Simulation summary

| Crystal | Space group | expt. | Theory | Remark | Energy of formation [eV/atom] |
|---|---|---|---|---|---|
| orthorhombic WTiGe4 | F222, #22 | - | LDA | doubtful: it includes the strain energy of another functional's geometry | -0.20 |
| TiNbNi | Ima2 | - | optB86b-vdW | doubtful: it includes the strain energy of another functional's geometry | -0.25 |
| orthorhombic Ir5WTi6 | Cmmm, #65 | - | SOGGA | doubtful: it includes the strain energy of another functional's geometry | -0.74 |
| monoclinic Ti4CN3 | P2/c, #13 | - | HSE06 | doubtful: it includes the strain energy of another functional's geometry | -1.67 |
| tetragonal VO2 | I4/m, #87 | VO2 (P21/c): formation enthalpy = -2.474 eV/atom (298 K) | PBEsol | - | -2.38 |
| tetragonal Al5Sc4Ba | P4/mmm, #123 | - | r2SCAN | - | -0.38 |
| monoclinic MgSbSe2I | C2/m, #12 | - | rSCAN | doubtful: it includes the strain energy of another functional's geometry | -0.86 |
| hexagonal PtSr3 | P6_322, #182 | - | r2SCAN+rVV10 | - | -0.53 |